Computed values

Task: estimate the HSE result for La3Rh4Ge4 in Immm (r2SCAN-relaxed structure, a < b < c).
Answer: average Fermi velocity 4.68 ×10⁵ m/s